DFT results

Q: What does r²SCAN give for AsFe24S20Se3 [Cmm2]?
A: The ρ_calc is 3.97 g/cc, the signed distance to the hull of all other phases (positive above) is 13 meV/atom, the cohesive energy (E_coh) is 4.28 eV atom⁻¹ and the total DOS at the Fermi energy is 0.19 per eV per atom.